First-principles data

At the r2SCAN+rVV10 level, K2CuNbS4 [Fddd] shows a u_rms(K) along a at 298 K of 0.175 Å, a square root of the b-axis mean-square displacement of K at 298 K of 0.163 Å, an rms displacement of K along c at 298 K of 0.162 Å, a u_rms(Cu) along a at 298 K of 0.100 Å, a square root of the b-axis mean-square displacement of Cu at 298 K of 0.156 Å and an rms displacement of Cu along c at 298 K of 0.171 Å.